First-principles data

When neutral H in an interstitial position (H_i) in GaInO3 (R32, No. 155) (40-atom cell, chemical potentials of the pure elements) is calculated with MACE-MPA-0 (machine-learned potential), the formation energy E_f is 0.3 eV.